DFT results

* BaGaAlSe4 (space group P4/nbm), +0.75% biaxial strain in the (001) plane: DFT-HSE06 lattice strain Δd/d_0 of the (001) planes -0.261 %
* Ti3Co2Cu (space group P4/mmm, No. 123), (001)-plane biaxial strain: +3%: DFT-r2SCAN (remark: doubtful) lattice strain Δd/d_0 of the (001) planes -3.056 %
* Hf4TaW3Si4 (space group I-42m, No. 121), (001)-plane biaxial strain: -0.75%: DFT-PBEsol lattice strain Δd/d_0 of the (001) planes 0.404 %
* Nb3Te2 (space group I4/mmm, No. 139), (001)-plane biaxial strain: +2%: r²SCAN+D3(BJ) lattice strain Δd/d_0 of the (001) planes -1.153 %
* HfCuSi2 (space group P4/nmm, No. 129), (001)-plane biaxial strain: -2.4%: DFT-r2SCAN lattice strain Δd/d_0 of the (001) planes 2.507 %
* GaAlP2 (space group I-42d), +3% biaxial strain in the (001) plane: DFT-r2SCAN lattice strain Δd/d_0 of the (001) planes -2.847 %
* SnSiO4 (space group I-4, No. 82), (001)-plane biaxial strain: +1.5%: DFT-HSE06 lattice strain Δd/d_0 of the (001) planes -1.147 %
* CsRbTe (space group P4/nmm, No. 129), (001)-plane biaxial strain: +1.5%: DFT-r2SCAN lattice strain Δd/d_0 of the (001) planes -1.317 %